- H/Si(100)-(2×1) (1 H per dimer atom, then H → Br at 6.8 nm⁻²), recoil ejection of SiBr from the surface, kick along the outward normal to the group SiBr as a whole, which has 3 Si-Si bonds to the surface and whose Si lies 2.10 Å below the highest atom, 1.18 nm² cell at 0 K, one trajectory after a recoil of 16.44 eV: r²SCAN molecular dynamics m(SiBr) within the atomic spheres at t = 82.05 fs 0.22 μB, m(SiBr) within the atomic spheres at t = 96.02 fs 0.28 μB, m(SiBr) within the atomic spheres at t = 110.94 fs 0.17 μB, m(SiBr) within the atomic spheres at t = 123.7 fs 0.18 μB, m(SiBr) within the atomic spheres at t = 139.19 fs 0.22 μB